Task: estimate the RPBE//rev-vdW-DF2 result for atomic H coadsorbed with a pre-existing CH₃ adlayer (7.4 nm⁻²) on Si-terminated Mo₃Si(110) (1.35 nm² cell) (remark: the same calculation in rev-vdW-DF2 missed its lab check on clean surfaces; the layer rearranges into a lower form than its reference).
Answer: reaction energy of formation from gaseous H₂ -0.08 eV and shift in adsorption energy vs. the clean surface (positive if weaker) -0.15 eV

Q: What does DD-PBE0 on HSE06 geometries give for aluminum-site zinc complexed with aluminum-site carbon in alpha-aluminum(III) oxide (charge +1, spin 1/2, about C1 symmetry, nucleus: Al with 6 O at 1.86 to 1.96 Å, 1.91 Å from the atom with the most spin)?
A: The ²⁷Al quadrupolar coupling constant is 1.85 MHz and the net unpaired spin inside the atomic Voronoi polyhedron is -0.006 electrons.

Task: estimate the HSE06 ΔSCF result for an O atom (bonded to 1 Al at 1.76 Å, 1 Ga at 1.81 Å and 1 Zn at 2.04 Å; 4.7 Å from the defect's centre; 0.1 Å into the amorphous InGaZnO4 from the interface) at an O vacancy (charge 0; 0.2 Å into the amorphous InGaZnO4 from the interface) in a stack of a-Al₂O₃-coated a-InGaZnO₄ (remark: atoms' shifts narrowly missed their lab check; one small model of the interface).
Answer: O 1s BE shift (reference: mean peak position inside the amorphous InGaZnO₄, defect absent) 0.39 eV

Task: estimate the r2SCAN+rVV10 result for antipolar orthorhombic (Pbca) Hf0.75Zr0.25O2 with Ga on 12.5% of the cation sites and compensating vacancies on 3.12% of the O sites (stress-free, one quasi-random Hf21Zr7Ga4O62 cell).
Answer: mean net Bader charge of Ga 2.01 e, mean net Bader charge of Hf 2.72 e, mean net Bader charge of Zr 2.69 e and mean net Bader charge of O -1.35 e